DFT results

Compound	Space group	System	Theory	Result
ZnAl3	C2/m	(010) surface, 8.4 Å film	DFT-PBEsol	DOS near E_F (about ±0.2 eV) 0.420 states/eV per atom
MgCd2ZnO4	C2/m	(010) surface, 4.7 Å film	DFT (r2SCAN)	mean nearest-neighbour distance 2.058 Å; vertical distance between the film's topmost and bottommost nuclei 3.240 Å; minimum interatomic distance 1.899 Å